Calculated properties

| compound | symmetry | system | theory | result |
|---|---|---|---|---|
| monoclinic K$_{2}$Zn(N$_{3}$)N | #12 | - | r²SCAN+rVV10 | shear modulus 13 GPa; Young's modulus 33 GPa |
| monoclinic KGaTe$_{2}$ | #15 | - | HSE06 hybrid DFT | computed least direct gap 2.12 eV; computed band gap with spin-orbit coupling 1.89 eV |
| rhombohedral NaAcS$_{2}$ | #166 | - | r²SCAN+rVV10 | formation energy -2.10 eV per atom |
| tetragonal Zn$_{3}$WO$_{6}$ (0 0 1) surface | #113 | - | r²SCAN+rVV10 | semilocal ionisation energy 9.88 eV; semilocal electron affinity 7.57 eV |
| cubic TiFeIr$_{2}$ | #225 | neutral vacancy on the Fe sublattice | r2SCAN meta-GGA | change of the net moment by a vacancy -4.03 μB |
| tetragonal CsHf$_{10}$RhZn$_{3}$Bi$_{4}$ | #99 | - | r2SCAN meta-GGA | formation energy -0.31 eV per atom |
| orthorhombic Ti$_{3}$GeN | #63 | - | HSE06 hybrid DFT | computed band gap 0.00 eV |
| cubic Ta$_{3}$Ru$_{8}$Al$_{5}$ (1 1 0) surface | #221 | - | r2SCAN meta-GGA | surface energy 2.77 J/m² |
| orthorhombic KCuSc$_{2}$S$_{4}$ | #63 | - | HSE06 hybrid DFT | computed least direct gap 1.87 eV |
| AcRhSi3 | C2/m | (101) surface | r2SCAN meta-GGA | work function 3.81 eV |
| Ta2N | P-3m1 | (01-13) surface | r2SCAN meta-GGA | work function 3.97 eV |
| orthorhombic PbCd$_{2}$S$_{3}$ | #31 | - | r²SCAN+rVV10 | density 5.57 g/cm³; energy above competing phases 55 meV/atom; cohesive energy 3.19 eV/atom |
| triclinic NbReO$_{6}$ (1 1 0) surface | #2 | - | r²SCAN+rVV10 | semilocal ionisation energy 8.55 eV; semilocal electron affinity 7.05 eV |
| tetragonal SrB$_{2}$C$_{2}$ | #140 | - | r2SCAN meta-GGA | density 3.73 g/cm³; energy above competing phases -33 meV/atom; cohesive energy 6.26 eV/atom |
| CdIn2GeN4 | Pmn21 | - | HSE06 hybrid DFT | computed least direct gap 1.44 eV; computed band gap with spin-orbit coupling 1.44 eV; density 6.86 g/cm³; energy above competing phases 63 meV/atom |
| monoclinic Sc$_{5}$Te$_{4}$Se$_{4}$ | #12 | - | r²SCAN+rVV10 | bulk modulus 42 GPa |
| orthorhombic Co$_{4}$Ir$_{5}$ | #71 | - | r2SCAN meta-GGA | bulk modulus 282 GPa |
| orthorhombic AcRuO$_{3}$ | #62 | - | r2SCAN meta-GGA | formation energy -2.37 eV per atom |
| rhombohedral MgCdS$_{2}$ | #155 | - | HSE06 hybrid DFT | computed least direct gap 3.08 eV; computed band gap with spin-orbit coupling 3.07 eV; density 2.81 g/cm³; energy above competing phases 91 meV/atom |
| monoclinic MgNi$_{26}$Pd$_{2}$In$_{8}$Ga$_{3}$N$_{8}$ | #6 | - | r2SCAN meta-GGA | density 8.78 g/cm³; cohesive energy 4.26 eV/atom; states at Fermi level 0.32 per eV per atom |
| Ga8SbAs7 | C2 | - | r2SCAN meta-GGA | density 5.33 g/cm³; energy above competing phases 10 meV/atom; cohesive energy 3.24 eV/atom |
| orthorhombic B$_{4}$ON$_{3}$F | #62 | - | r²SCAN+rVV10 | shear modulus 38 GPa; Young's modulus 96 GPa |
| monoclinic ZrTaVIr$_{3}$Sn$_{2}$Bi | #8 | - | HSE06 hybrid DFT | computed least direct gap 1.69 eV |
| rhombohedral Y$_{5}$GaTe$_{4}$ | #166 | - | r²SCAN+rVV10 | volume 28.6 Å³ per atom |
| tetragonal CaPdAlSi$_{2}$ | #119 | - | r2SCAN meta-GGA | magnetic moment 0.00 μB per atom |
| ZnIn2SnN4 | I-42m | - | HSE06 hybrid DFT | magnetic moment 0.00 μB per atom |
| trigonal RbCu$_{3}$Te$_{2}$ | #164 | - | r2SCAN meta-GGA | volume 31.7 Å³ per atom |
| CsLi2ScO3 | Ama2 | - | G0W0 from r²SCAN | least direct gap by G0W0 from r2SCAN 5.84 eV; excess of the least direct gap over the band gap by G0W0 from r2SCAN 0.00 eV |
| cubic MgSeO$_{3}$·3H$_{2}$O | #198 | - | GGA-PBEsol | magnetic moment 0.00 μB per atom |
| triclinic NaSiBO$_{4}$ | #1 | - | r2SCAN meta-GGA | computed band gap 6.27 eV |
| triclinic (CO$_{2}$)(TeF$_{6}$) | #2 | (0 1 -1) facet | r²SCAN+rVV10 | surface energy 0.10 J/m² |
| rhombohedral NiCoCrNbO$_{6}$ | #148 | - | r²SCAN+rVV10 | bulk modulus 204 GPa |